Simulation summary

PdNiTe$_2$Se$_2$ [#10] / PBEsol / lattice constant a: 4.973 Å / lattice constant b: 3.726 Å / lattice constant c: 6.630 Å / density: 7.817 g/cm³ / mean distance to the nearest neighbour: 2.486 Å / β of the conventional cell: 91.30 °
Cs$_2$PbSnBr$_6$ [#225], uniaxial strain ε = +1.6% along [001] / LDA / hole mass (harmonic mean over directions): 0.060 m_e / energy relative to the unstrained cell: 1.867 meV/atom / uniaxial stress, positive in tension: 0.949 GPa
Sn$_2$ZnTe$_3$ [#164] / PBEsol / formation energy: -0.23 eV per atom
InGa$_2$N$_3$ [#119] / PBEsol / lattice constant a: 3.282 Å / lattice constant c: 14.07 Å / density: 6.488 g/cm³ / mean distance to the nearest neighbour: 1.990 Å / shortest distance from N to its first shell of neighbours: 1.960 Å / longest distance from N to its first shell of neighbours: 2.133 Å